{"compound": "a shorted capacitor of wurtzite Al0.67Sc0.33N (0001) on Pt(111) and under Zr-ended ZrN(111)", "system": "8 cation planes thick, ordered alloy with zigzag chains of the rarer cation, fcc Pt and rock-salt ZrN strained to fit the film, abrupt single-domain model, polarized away from the top interface, at the interface that the polarization points toward", "method": "r2SCAN+rVV10", "remark": "not checked against measurements", "Al(film)–Pt(electrode) contacts per unit interface area [per nm²]": 7.2, "minimum Al(film)–Pt(electrode) interatomic distance d_min [angstrom]": 2.51, "average Al–Pt contact length (Al in the film, Pt in the electrode) [angstrom]": 2.53, "Sc(film)–Pt(electrode) contacts per unit interface area [per nm²]": 14.5, "minimum Sc(film)–Pt(electrode) interatomic distance d_min [angstrom]": 2.70, "average Sc–Pt contact length (Sc in the film, Pt in the electrode) [angstrom]": 3.11}